Zn₂SnO₄ (P₄₁₂₂) with Ta replacing 6.25% of the Zn atoms, i.e. 1.5×10²¹ Ta atoms per cm³, dopants: neutral and periodic, site neighbors: 6 O, lattice: undoped r2SCAN, site symmetry: 1, SOC: off by TASK on r²SCAN geometries (remark: not checked against measurements; its carriers are neither clearly free nor bound) => conduction band velocity normalized to the undoped band's at the level one electron per dopant would reach (corrected for the dopant array's band folding) 0.94, fraction of spectral weight remaining in the unfolded conduction band at the one-electron-per-dopant filling level 80 %, projection of the conduction band onto Ta atoms at the Fermi energy for one electron per dopant atom 3.1 %, host CB weight on the substitution site before doping (at E_F for one electron per dopant) 0.9 %